Th$_{5}$Cu$_{6}$ [Cmmm], (081) facet | DFT (r2SCAN) | work function: 3.5 eV
Ag$_{4}$CdZn$_{7}$In$_{4}$Te$_{16}$ [I$\bar{4}$] | HSEsol | formation energy: -0.5 eV per atom
ZrGe$_{2}$ [Cmcm], (001) facet | DFT (r2SCAN) | surface energy: 1.2 J/m²
Zn2PN3 [Cmc21] | DD-r2SCANH with spin-orbit coupling | excess of the least direct gap over the band gap by DD-r2SCANH: 0.79 eV
TiNb$_{2}$ [Cmcm] | DFT-PBEsol | formation energy: 0.0 eV per atom
SrSm$_{2}$Se$_{4}$ [I$\bar{4}$2d] | r2SCAN+rVV10 | density: 6.55 g/cm³ | energy above competing phases: 9 meV/atom
dolomite CaMg(CO3)2 [R-3] | hybrid DFT (HSE06) | calculated least direct gap: 7.68 eV
ordered Mg$_{0.25}$Zn$_{0.75}$Se [I$\bar{4}$2m] | DFT (r2SCAN) | density: 4.72 g/cm³ | energy above competing phases: 11 meV/atom | cohesive energy: 3.02 eV/atom
Ti$_{4}$AlC$_{2}$ [Cmcm] | DFT (r2SCAN) | volume: 13 Å³ per atom
Cs2Rb4O [I4/mmm] | DFT (r2SCAN) (remark: the magnetic order is undecided) | largest atomic moment: 0.02 μB | magnetisation: 0.01 T | size of the spin polarisation at Fermi level: 3 %
MgTiN$_{2}$ [R32] | DFT (r2SCAN) | density: 4.25 g/cm³ | energy above competing phases: -119 meV/atom | cohesive energy: 5.56 eV/atom
Sc$_{31}$HfAg$_{32}$ [Im$\bar{3}$m] | DFT (r2SCAN) | formation energy: -0.3 eV per atom
VSe$_{2}$I$_{2}$ [C2/m] | r2SCAN+rVV10 | volume: 29 Å³ per atom
DyTl$_{3}$ [Pm$\bar{3}$m] | DFT (r2SCAN) | volume: 26 Å³ per atom
Ag$_{2}$CdGeTe$_{3}$Se [P1] | DFT (r2SCAN) | shear modulus: 14 GPa | Young's modulus: 38 GPa
Ba15CdO4F24 [Cm] | DFT (r2SCAN) | volume: 21 Å³ per atom